DFT results

- alpha-quartz SiO2 (P3_221), arsenic replacing silicon next to carbon replacing oxygen (As_Si–C_O), charge 0, spin 1/2, about C1 symmetry, nucleus: O with 1 Si at 1.61 Å and 1 As at 1.79 Å, 2.67 Å from the atom with the most spin: PBEsol on HSE06 geometries ¹⁷O A_iso -13.5 MHz, ¹⁷O axial hyperfine parameter b with A∥ = a + 2b -3.54 MHz, electric quadrupole interaction constant eQV_zz/h of O-17 -5.85 MHz, net spin within the atom's Voronoi cell 0.021 electrons
- amorphous InGaZnO4 (cooled at 3 K/ps), O atom (bonded to 3 In and 1 Zn at 1.95 to 2.32 Å), defect-free, quenched sample 2: r2SCAN with semicore states (remark: such values missed their lab check; a learned potential made the glass) C_Q(¹⁷O) 1.31 MHz
- clean Si(001)-2×1, band of the twist of GeH2 bonded to Ge and Si (one mode per cell) at the reacting site after the step Ge2H6(g) → Ge2H5* + H* (at neighbouring atoms of two dimers in one row (bare Si and bare Si)), 2.4 nm² cell: DFT (PBEsol) (remark: not checked against measurements; the product may have lower forms; rough, from few k-points) IR intensity per cell summed over both in-plane directions 47 km/mol
- a-HfO2 with an areal fluorine density of 6.7×10¹⁴ cm⁻², reaction Hf(OCH3)4* → Hf vacancy + Hf(OCH3)4(g) at a top Hf atom (originally bonded to 5 F and 1 O), 1.19 nm² cell: RPBE//r2SCAN+rVV10 (remark: not checked against measurements; one patch of a glass that a learned potential made; the surface is metastable, as it has a lower form) energy required for desorption of the etch product 2.03 eV
- hcp Ru (10-11)[1-210] symmetric tilt grain boundary containing H, one solute atom per 0.66 nm²: DFT (PBEsol) (remark: the same calculation in r2SCAN missed its lab check) min E_seg vs. interstitial solute in bulk Ru (E_seg < 0: segregation favored) -0.07 eV
- BBr3* dissociation to BBr2* + Br* at the (321) surface of molybdenum: harmonic transition-state theory on r2SCAN+rVV10//rev-vdW-DF2 (remark: the same calculation in rev-vdW-DF2 missed its lab check on barriers; no saddle, as the path falls straight to the products; a reactant or product has no intact minimum; further bonds break past the saddle) 300 °C reverse rate constant per site at unit coverages, log10(k/s⁻¹) 2.8
- H2O adsorbed on Mo/N-terminated β-Mo2N(001): r2SCAN+rVV10//rev-vdW-DF2 (remark: the same calculation in rev-vdW-DF2 missed its lab check on binding energies) harmonic Gibbs free energy of adsorption at 10 Pa and 200 °C 0.18 eV, harmonic Gibbs free energy of adsorption at 10 Pa and 300 °C 0.39 eV, harmonic Gibbs free energy of adsorption at 10 Pa and 400 °C 0.60 eV